DFT results

compound & symmetry & system & functional & remark & result \\
\hline
TiSn3O8 & Cmmm & neutral H interstitial, 24-atom cell & B3LYP & doubtful & total spin magnetic moment of the cell 0.000 μB; maximum site-projected spin moment 0.005 μB \\
MoW3O12 & Cm, no. 8 & N incorporated on the O sublattice (N(O)) (site 6 of 7), N doping level: 8.33% & PBEsol & - & total spin magnetic moment of the cell 1 μB; maximum site-projected spin moment 0.430 μB \\
MoWS3Se & Cm, no. 8 & Sb incorporated on the S sublattice (Sb(S)) (site 5 of 6), Sb doping level: 16.7% & HSE06 & doubtful & total spin magnetic moment of the cell 0.155 μB; maximum site-projected spin moment 0.045 μB \\
Hf3S4Se2 & P-3m1, no. 164 & neutral S-site vacancy (V(S)) (site 2 of 2), supercell of 36 atoms & AM05 & doubtful: the moment doesn't fit the electron count, so bands are partly filled on this k-mesh & total spin magnetic moment of the cell 1.218 μB; maximum site-projected spin moment 0.292 μB \\
grattarolaite (Fe3PO7) & - & neutral O-site vacancy (V(O)) (3-fold site), supercell of 33 atoms & LDA & not the ground state & total spin magnetic moment of the cell 43 μB; maximum site-projected spin moment 4.114 μB \\
LuSc2F9 & Cmmm & neutral F vacancy (site 3 of 4), 24-atom cell & PBE & - & total spin magnetic moment of the cell 1 μB; maximum site-projected spin moment 0.183 μB \\
Ge3Si3N8 & P-6, no. 174 & Ga incorporated on the Ge sublattice (Ga(Ge)), 1 out of 6 & RPBE & doubtful: the moment doesn't fit the electron count, so bands are partly filled on this k-mesh & total spin magnetic moment of the cell 0.752 μB; maximum site-projected spin moment 0.114 μB \\
Hf3ZrO8 & Amm2 & neutral Hf vacancy (site 2 of 2), 24-atom cell & PBE & doubtful & total spin magnetic moment of the cell 4 μB; maximum site-projected spin moment 0.638 μB \\
ZnAgCeAs2 & P3m1, no. 156 & neutral Ce-site vacancy (V(Ce)), supercell of 30 atoms & PBE & - & total spin magnetic moment of the cell 2 μB; maximum site-projected spin moment 0.709 μB \\
Y2GeSiO7 & Cm, no. 8 & F incorporated on the O sublattice (F(O)) (site 5 of 5), 1 out of 21 & PBE & - & total spin magnetic moment of the cell 1 μB; maximum site-projected spin moment 0.161 μB \\
RbMgBO3 & P63/mmc & neutral Rb vacancy, 36-atom cell & mBJ & doubtful: the moment doesn't fit the electron count, so bands are partly filled on this k-mesh & total spin magnetic moment of the cell 0.782 μB; maximum site-projected spin moment 0.106 μB \\
Ga2In2PAs3 & R3m, no. 160 & neutral As-site vacancy (V(As)) (next to 4 Ga), supercell of 32 atoms & r²SCAN & doubtful & total spin magnetic moment of the cell 0.330 μB; maximum site-projected spin moment 0.034 μB \\
ScAl3N4 & P3m1 & Cd substituting for Al (site 1 of 3), 1 in 12 & LDA & doubtful & total spin magnetic moment of the cell 1 μB \\
HfSn3O8 & Pmmm & N substituting for O (site 3 of 4), 1 in 16 & PBE & - & total spin magnetic moment of the cell 0.999 μB; maximum site-projected spin moment 0.560 μB \\
NaCl-type BaS & - & Br incorporated on the S sublattice (Br(S)), 1 out of 16 & PBEsol & doubtful & total spin magnetic moment of the cell 0.254 μB; maximum site-projected spin moment 0.005 μB \\
ScInN2 & C2/m & C substituting for N (next to 2 In and 4 Sc), 1 in 16 & r2SCAN+D3(BJ)-ATM & doubtful & total spin magnetic moment of the cell 1 μB \\
Ti2SrBaO6 & P4mm, no. 99 & neutral Ti-site vacancy (V(Ti)) (6-fold site), supercell of 30 atoms & PBE & doubtful: the moment doesn't fit the electron count, so bands are partly filled on this k-mesh & total spin magnetic moment of the cell 3.875 μB; maximum site-projected spin moment 0.446 μB \\
Al2GaScN4 & P3m1, no. 156 & Mg incorporated on the Al sublattice (Mg(Al)) (site 1 of 2), 1 out of 8 & PBEsol & - & total spin magnetic moment of the cell 1 μB; maximum site-projected spin moment 0.215 μB \\
MoWS4 & - & vanadium incorporated on the Mo sublattice in a sheet, 25% V-doped, at an in-plane biaxial strain of +2% & PBE & doubtful: the moment doesn't fit the electron count, so bands are partly filled on this k-mesh & total spin magnetic moment of the cell 0.500 μB; maximum site-projected spin moment 0.260 μB \\
In3As2Sb & I-4m2, no. 119 & Sn incorporated on the Sb sublattice (Sn(Sb)), 1 out of 5 & r2SCAN+D3(BJ) & doubtful & total spin magnetic moment of the cell 0.240 μB; maximum site-projected spin moment 0.055 μB \\
alpha-CdP2 & - & neutral Cd-site vacancy (V(Cd)), supercell of 24 atoms & PBE & doubtful: the moment doesn't fit the electron count, so bands are partly filled on this k-mesh & total spin magnetic moment of the cell 1.251 μB; maximum site-projected spin moment 0.103 μB \\
SnSi4C5 & P3m1, no. 156 & neutral Sn-site vacancy (V(Sn)), supercell of 40 atoms & RPBE & doubtful: the moment doesn't fit the electron count, so bands are partly filled on this k-mesh & total spin magnetic moment of the cell 1.125 μB; maximum site-projected spin moment 0.562 μB \\
SnSiO4 & Cmmm & neutral Sn vacancy, under +2% of biaxial strain in the (001) plane ({001} on the underlying tetragonal axes), 24-atom cell & LDA & doubtful: the moment doesn't fit the electron count, so bands are partly filled on this k-mesh & total spin magnetic moment of the cell 2.566 μB; maximum site-projected spin moment 0.692 μB \\
Bi2MnSe2Te2 & P1, no. 1 & neutral Se-site vacancy (V(Se)) (next to 3 Bi), supercell of 28 atoms & rVV10 & - & total spin magnetic moment of the cell 0.000 μB; maximum site-projected spin moment 4.205 μB \\